Computed values

HfO2(-111) (monoclinic, hydroxylated, 2.3 terminal OH nm⁻² + 2.3 bridging OH nm⁻²), surface Hf atom (bonded to 6 O, and to Cl of the adsorbate; 1.9 Å below the adsorbate-free surface's top heavy atom; one of 2 alike) beside intact adsorbed PCl3, adsorbed at an areal density of 0.76/nm²
functional: r2SCAN ΔSCF on r2SCAN+rVV10 geometries
remark: its lab check passed, but had no case like this; at best metastable, as a reacted form is lower; less sure for a transition metal in a compound
Hf 4f7/2 core-level shift with respect to the substrate line: 0.15 eV
Hf 4f7/2 CLS in the initial-state approximation, relative to the substrate peak: 0.14 eV
relaxation contribution to the Hf 4f7/2 chemical shift with respect to the substrate peak: 0.01 eV